La2AlSi (Amm2), -3% biaxial strain in the (010) plane by PET-OMat-S (machine-learned potential) -> elastic strain energy 14.77 meV atom⁻¹, ⟨σ_∥⟩ (tension positive) -2.993 GPa
BeZnSe2 (Cm), +0.8% uniaxial strain along [010] by PET-OMat-S (machine-learned potential) -> elastic strain energy 0.358 meV atom⁻¹, uniaxial stress σ (positive in tension) 0.724 GPa
pyrite-type GeN2, uniaxially strained by -1% along [111] by PET-MAD-S 1.6 (machine-learned potential) -> elastic strain energy 1.434 meV atom⁻¹, uniaxial stress σ (positive in tension) -5.312 GPa
CsRbK2Pt2Te4 (C2), +0.5% biaxial strain in the (010) plane by PBEsol -> elastic strain energy 0.350 meV atom⁻¹, ⟨σ_∥⟩ (tension positive) 0.329 GPa